Substitutional aluminum (AlRu) in hexagonal elemental ruthenium (space group P6$_3$/mmc) (periodic simulation cell of 96 sites) was studied in r2SCAN, where its middle eigenvalue of the elastic dipole P$_{ij}$ equals 0.2 eV and its max. elastic dipole eigenvalue P$_{max}$ equals 3.9 eV.

Within r2SCAN, a titanium atom occupying an aluminum lattice site (TiAl) in tetragonal copper dialuminide (space group I4/mcm) (modelled in a 96-site supercell of the θ phase) is found to have a middle eigenvalue of the elastic dipole P$_{ij}$ of 1.4 eV and a max. elastic dipole eigenvalue P$_{max}$ of 2.4 eV.